DFT results

formula; space group; system; method; remark; result
monoclinic ZrO2; P21/c; Se on O's site, on the O site with 3 Zr neighbours at a mean 2.09 Å, net spin 0 μB at charge +4 and 1 μB at charge +3, in a metastable form at charge +4; hybrid DFT (HSE06); "it has rearranged away from the named sites; one charge is never the lowest (negative U); such energies were too low in their lab check"; "vertical optical emission energy, conduction band to defect, charge +4 before capture 1.60 eV; vertical defect-to-conduction-band transition energy, initial charge +3 5.21 eV"
alpha-aluminium oxide; R-3c, rhombohedral; Mg–H complex (Mg_Al–H_i), M_tot = 1 μ_B at q = -1, M_tot = 0 μ_B at q = -2, metastable state at q = -1; HISS; "one charge is never the lowest (negative U); the pair isn't bound at some charges; such values missed their lab check"; "vertical optical emission energy, conduction band to defect, charge -1 before capture 0.85 eV; vertical defect-to-conduction-band transition energy, initial charge -2 6.31 eV; vertical luminescence energy for valence-band hole capture, initial defect charge -2 3.13 eV; vertical optical ionization energy, hole to the valence band, initial charge state -1 8.60 eV"
silicon (Si); -; As–Pt complex (As_Si–Pt_Si), μ_tot(q = 0) = 1 μB, μ_tot(q = -1) = 2 μB; HISS; "the spin is unsure; such values missed their lab check"; "vertical optical emission energy, conduction band to defect, charge 0 before capture 0.11 eV; vertical defect-to-conduction-band transition energy, initial charge -1 0.38 eV; vertical luminescence energy for valence-band hole capture, initial defect charge -1 1.04 eV; vertical optical ionization energy, hole to the valence band, initial charge state 0 1.31 eV"
wurtzite GaN; P63mc; As on N's site next to a vacancy of N, net spin 1 μB at charge +2 and 0 μB at charge +1; hybrid DFT (HSE06); "one charge is never the lowest (negative U); such energies were too low in their lab check"; "vertical optical emission energy, conduction band to defect, charge +2 before capture 1.98 eV; vertical optical ionization energy, hole to the valence band, initial charge state +2 1.23 eV"
4H-silicon carbide; P6_3mc, hexagonal; Mg–Si complex (Mg_Si–Si_C), on the quasi-cubic site of C and the quasi-cubic site of Si, net spin 1 μB at charge -1 and 0 μB at charge -2; DFT (r2SCAN); "the pair isn't bound at some charges; such energies were too low in their lab check"; "vertical optical emission energy, conduction band to defect, charge -1 before capture 0.28 eV; vertical defect-to-conduction-band transition energy, initial charge -2 0.89 eV; vertical luminescence energy for valence-band hole capture, initial defect charge -2 1.72 eV; vertical optical ionization energy, hole to the valence band, initial charge state -1 2.33 eV"
m-hafnium dioxide; -; C–Sn complex (C_O–Sn_Hf), on O bonded to 3 Hf at 2.08 Å on average, magnetization 2 μB per cell at charge 0 and 1 μB per cell at charge -1, not the lowest-energy form at charge -1; HISS; "one charge is never the lowest (negative U); the spin is unsure; such values missed their lab check"; "vertical optical emission energy, conduction band to defect, charge 0 before capture 1.59 eV; vertical defect-to-conduction-band transition energy, initial charge -1 3.84 eV"